r2SCAN+rVV10 with HSE06 band edges run on ordered Ba0.5Ca0.5Te2 (space group P4/nbm), arsenic at the tellurium position (As_{Te}), at the allowed chemical potentials that minimize its formation energy finished: formation energy ΔE_f with the Fermi level at the center of the bandgap = 0.80 eV
r2SCAN meta-GGA run on SrCaZn2F8 (space group I-4), (101) surface, ending in F over Zn, F, F and SrF and, on the other side, ending in F over Zn finished: mean surface energy γ = 0.64 J/m2, energy of occupied surface states above the valence band maximum = 0.68 eV, mean tensile surface stress τ (in-plane average) = 0.8 N/m
HSE06 hybrid DFT run on ZnPdF6 (space group R-3), S on F's site finished: (2+/+) double donor level above the valence band = 1.03 eV, (2+/+) double donor level below the conduction band = 2.83 eV, (+/0) donor level above the valence band = 1.68 eV, (+/0) donor level below the conduction band = 2.18 eV
r2SCAN meta-GGA run on FeCoP (space group Pnma), (1 0 0)-oriented surface, outermost layer Fe, subsurface Co finished: surface relaxation Δz of the outer Fe atoms (relative to the slab center, outward positive) = -0.27 Å
r2SCAN+rVV10 run on HgTe1−xSx (x = 0.886) (space group F-43m), statistically disordered mixed crystal finished: alloy formation energy relative to the end members = 8.3 meV atom⁻¹, solid-solution interaction parameter W = 0.164 eV per shared site, D_calc = 7.64 g/cm³, deviation from Vegard's law, (V − V_Vegard)/V_Vegard = -0.3 %
r2SCAN with HSE06 band edges run on t-zirconia, fluorine interstitial defect (F_{i}), at the allowed chemical potentials that minimize its formation energy finished: E_form at the VBM (q = +2) = -0.65 eV, E_form at the VBM (q = +1) = 0.27 eV, E_form at the VBM (q = 0) = 3.21 eV, E_form at the VBM (q = -1) = 4.19 eV
r2SCAN meta-GGA run on Ca2ZnSi2O7 (space group P-421m), (1 1 0)-oriented surface, outermost layer half a layer of Zn, subsurface 2 O, from the bulk band edges finished: electron affinity (EA) = 1.7 eV
r2SCAN with HSE06 band edges run on ZnBe3Te4 (space group P-43m), Te vacancy (remark: further charges may be stable) finished: emission FWHM at room temperature for electron capture in charge state +2 = 0.36 eV
r2SCAN with HSE06 band edges run on Li4InAsO6 (space group C2), O vacancy, site 4c at 0.22 0.15 0.28 (remark: further charges may be stable) finished: photoluminescence linewidth at room temperature for recombination of a valence-band hole with the defect in charge state 0 = 0.72 eV
r2SCAN+rVV10 run on CHKN2 (space group P212121), (011) surface, ending in H over H and N, from the bulk band edges finished: ionization potential = 5.1 eV
HSE06 hybrid DFT run on wurtzite gallium nitride (space group P63mc), carbon–cadmium complex (C_{Ga}–Cd_{Ga}) finished: binding energy E_b ((C_{Ga}–Cd_{Ga})• from C_{Ga}• + Cd_{Ga}×, positive = bound) = 1.48 eV, binding energy E_b ((C_{Ga}–Cd_{Ga})× from C_{Ga}• + Cd_{Ga}′, positive = bound) = 1.01 eV
DD-RSH-CAM run on Sr7Hf(BO3)6 (space group R-3), O vacancy, site 18f at 0.01 0.74 0.8 finished: (-/2-) double acceptor level above the valence band = 8.00 eV, (-/2-) double acceptor level below the conduction band = 0.28 eV
HSE06 hybrid DFT run on zincblende gallium antimonide, hydrogen interstitial defect (H_{i}) (remark: the host may rearrange around H_i(-1)) finished: (+/-) transition level above the valence band = 0.49 eV, (+/-) transition level below the conduction band = 0.27 eV
r2SCAN meta-GGA run on MgSiP2 (space group Pna21), (010) surface, ending in P over MgSi finished: energy of the lowest unoccupied surface state below the CBM = 0.59 eV, half the trace of the surface stress tensor (tensile positive) = 0.5 N/m
r2SCAN meta-GGA run on YZnAsO (space group P4/nmm), (1 0 2)-oriented surface, outermost layer ZnO, subsurface As finished: energy of occupied surface states above the valence band maximum = 0.37 eV, half the trace of the surface stress tensor (tensile positive) = 1.4 N/m
r2SCAN meta-GGA run on YV6Sn6 (space group P6/mmm), (10-11)-oriented surface, outermost layer 2 Sn, subsurface 3 V finished: half the trace of the surface stress tensor (tensile positive) = 1.4 N/m